We ran r2SCAN+rVV10 on the reaction Si-CH3 + HF → Si-F + CH4 of one molecule with one Si-CH3 bond in amorphous organosilicate dielectric (SiCOH) averaging 0.33 methyl groups per silicon atom (simulated as Si₃₀C₁₀O₅₅H₃₀) (product geometry after breaking one typical 1.84 Å bond that joined the target Si (neighbors: 3 O, 1 C) to the leaving C (neighbors: 3 H, 1 Si, angles to this bond 111°, 111° and 111°)) (remark: the glass is a bond-switching model) and found that its interatomic distance from the attacked Si center to the F of the reacting molecule is 1.58 angstrom.
We ran r2SCAN+rVV10 on the reaction Si-H + HF → Si-F + H2 of one molecule with one Si-H bond in amorphous SiN:H network in which H makes up 20% of the atoms (Si₄₄N₆₂H₂₆ cell) (at one 1.47 Å bond picked as typical, with the attacked Si bonded to H at 1.47, N at 1.74, N at 1.75 and N at 1.77 Å, and the leaving H to 1 Si, in the product) (remark: the glass is a bond-switching model) and found that its interatomic distance from the attacked Si center to the F of the reacting molecule is 1.60 angstrom.